First-principles data

Q: What does DFT-PBEsol give for MnNiO7V2 (space group C2)?
A: The mean distance between the nickel site and the 6 closest atoms is 2.016 angstrom.